Simulation summary

a-SiO2 with 4.1 surface OH sites per nm², band of the C-C stretch of CH3 bonded to C (mixed with the N-C stretch of CH2 bonded to C and N; the lower in wavenumber of 2 such; one mode per cell) at the reacting site before the step O-H* + (O)2Hf(NEtMe)2* → (O)3Hf(NEtMe)* + HNEtMe (earlier: Hf(NEtMe)4 binds at O-H and loses NEtMe as HNEtMe, then the grafted group loses NEtMe as HNEtMe to another O-H), 1.5 nm² supercell / DFT-PBEsol (remark: not checked against measurements; one small patch, and a learned potential made the glass; rough, from few k-points) / infrared intensity (per cell, summed over both in-plane directions) 96 km/mol